Sr₆Se₃TeS₂ (space group C2/m) | DFT-r2SCAN (remark: without LO-TO splitting) | ω_max(Γ) 206 cm^-1
Rb₃La₃S₃Te₂Se (space group Cm) | HISS (remark: without LO-TO splitting) | ω_max(Γ) 218 cm^-1
ScMoN₃ (space group Pmc2₁) | DFT-PBEsol (remark: without LO-TO splitting) | ω_max(Γ) 891 cm^-1
HfZrAg (space group I4mm) | DFT-PBEsol (remark: without LO-TO splitting) | ω_max(Γ) 187 cm^-1
B₂Al₄Sb₅As (space group P3m1) | DFT-r2SCAN (remark: without LO-TO splitting) | ω_max(Γ) 576 cm^-1
MgCd₂Be₂Te₅ (space group I-4m2) | DFT-PBEsol (remark: without LO-TO splitting) | ω_max(Γ) 460 cm^-1
FeAlF₅ (space group Immm) | DFT-PBEsol (remark: without LO-TO splitting) | ω_max(Γ) 692 cm^-1
TiNbWAl9 (space group Fmm2) | DFT-PBEsol (remark: without LO-TO splitting) | ω_max(Γ) 394 cm^-1
LaCo2Al (space group R-3m) | DFT-HSE06 (remark: without LO-TO splitting) | ω_max(Γ) 340 cm^-1
ScTiFe₄ (space group F-43m) | DFT-r2SCAN (remark: doubtful; without LO-TO splitting) | ω_max(Γ) 365 cm^-1
Mg₂Cd₃S₅ (space group R-3m), ε_biax = +1% in the (10-10) plane | DFT-PBEsol (remark: without LO-TO splitting) | ω_max(Γ) 353 cm^-1
Y₂ZnSi₂ (space group Immm) | PET-MAD-S 1.6 (machine-learned potential) (remark: without LO-TO splitting) | ω_max(Γ) 324 cm^-1